[PBE0-D3(BJ)//ωB97X-D3(BJ)] gas-phase dissociative electron attachment e⁻ + Si(iPr)F2 → SiF2⁻ + iPr (remark: not checked against measurements): 0 K thermochemical limit for the reaction = 1.12 eV
[ωB97M-V//ωB97X-D3(BJ)] the gas-phase dissociative electron attachment e⁻ + MoOCl(OMe) → MoO(OMe)⁻ + Cl (remark: not checked against measurements): 0 K thermochemical limit for the reaction = 3.30 eV
[B2GP-PLYP-D3(BJ)//ωB97X-D3(BJ)] the gas-phase dissociative electron attachment e⁻ + Sn(OH)(dmap) → Sn(OH) + dmap⁻, dmap: 1-dimethylamino-2-propoxo (remark: not checked against measurements): 0 K thermochemical limit for the reaction = 2.49 eV
[PBE0-D3(BJ)//ωB97X-D3(BJ)] gas-phase dissociative ionization e⁻ + GaF3(SMe2) → GaF2(SMe2)⁺ + F + 2 e⁻ (remark: not checked against measurements): 0 K thermochemical limit for the reaction = 12.19 eV
[PBE0-D3(BJ)//ωB97X-D3(BJ)] dissociative ionization of gaseous MoH2Cl2 into MoH2Cl + Cl⁺ + 2 e⁻ by electron impact (remark: not checked against measurements): 0 K thermochemical limit for the reaction = 16.93 eV
[PBE0-D3(BJ)//ωB97X-D3(BJ)] gas-phase EI fragmentation CF3OCF=CF2 + e⁻ → [F]⁺ + CF3OCFCF + 2e⁻, parent molecule: perfluoro(methyl vinyl ether): 0 K thermochemical limit for the reaction = 22.81 eV
[CCSD(T)//ωB97X-D3(BJ)] the gas-phase ion-pair formation e⁻ + SiMeEt → SiEt⁺ + CH3⁻ + e⁻ (remark: not checked against measurements): 0 K thermochemical limit for the reaction = 9.92 eV
[CCSD(T)//ωB97X-D3(BJ)] the gas-phase dissociative electron attachment e⁻ + SOBr → SBr + O⁻ (remark: not checked against measurements): 0 K thermochemical limit for the reaction = 3.17 eV